Computed values

Formula, Space group, Functional, Remark, Heat of formation [eV/atom]
SrZn3Ag2, P6/mmm, MS2, doubtful: it includes the strain energy of another functional's geometry, -0.19